Computed values

DFT-r2SCAN gives RbBF4 (I4_1/amd, No. 141) an ε_inf of 1.77.
DFT-r2SCAN gives Nd8Ti8O19Se9 (C2/m, No. 12) an ε_inf of 7.22, a min. optical phonon freq. of -55 cm-1, a frequency of the highest optical mode at the Γ point (LO–TO splitting included) of 934 cm-1, a largest principal component of the Born dynamical charge on titanium of 8.42 e and a maximum principal refractive index n_max of 2.84.